Simulation summary

r2SCAN predicts that MgZnO2 (Pmc21) with Ta on 6.25% of the Mg sites (1.3×10²¹ cm⁻³) (ordered alloy, periodic array of neutral dopants, at the undoped r2SCAN lattice, second-lowest competing form, site symmetry m) (remark: not checked against measurements) has a relative energy versus the ground-state form with site point symmetry 1 of 0.46 eV, a ⟨dNN⟩ around Ta of 1.998 Å, a min. NN distance of Ta of 1.881 Å, a longest bond length around Ta of 2.133 Å, an off-centre displacement of tantalum of 0.36 Å and a total magnetic moment per dopant of 1 μB.